First-principles data

crystal  case  functional  remark  result
breaking of the Si-O bond in a cluster model of SiO2, Si(OH)3-OSi(OH)3, on reaction with H3PO4 in the aqueous phase  6 added explicit waters, c(etchant) = 1 mol/L, along the associative path  ωB97M-V/SMD//B3LYP-D4  this method missed its lab check; the change with temperature is unreliable  effective activation Gibbs energy at 80 °C (maximum rise above the lowest preceding minimum, reactants included) 82.4 kJ/mol; log10 of the reaction rate per bond in 1/s from the Eyring equation at 80 °C with 1 M etchant 0.7; effective activation Gibbs energy at 160 °C (maximum rise above the lowest preceding minimum, reactants included) 102.5 kJ/mol; log10 of the reaction rate per bond in 1/s from the Eyring equation at 160 °C with 1 M etchant 0.6
V_N defect in the interface region of Al2SiO5 on GaN(0001)  d = 6.1 Å from interface 2 into GaN, (000-1) N-face of GaN abutting Al2SiO5, NN: 4 Ga  TASK  one site in one model; a metastable level in HSE06; not converged with the cell's size; an unsure charge correction; the same calculation in HSE06 missed its lab check  +3/+2 CTL relative to the GaN VBM 0.53 eV